Simulation summary

subsurface F_i in Ir(111), the most weakly bound atom of an adsorbed layer of 10.3 F atoms/nm² (6 per cell), with the others left on the surface, most stable site 2.15 to 4.3 Å deep
functional: r2SCAN+rVV10 on rescaled rev-vdW-DF2 geometries
remark: the same calculation in rev-vdW-DF2 missed its lab check on pure metals
relative energy (on-surface fluorine taken as zero): 6.22 eV